Task: estimate the rev-vdW-DF2//r²SCAN+rVV10 result for the removal of one surface atom as SiCl2(g) on Si(111) bearing one Cl per top Si atom, following adsorption of 10.4 Cl per nm² (lateral cell area of 1.15 nm²) (remark: not checked against measurements; a rebuilt layer, which a real surface needn't reach; an upper bound).
Answer: removal energy (at the easiest site found, with any ligands taken from the surface) 2.99 eV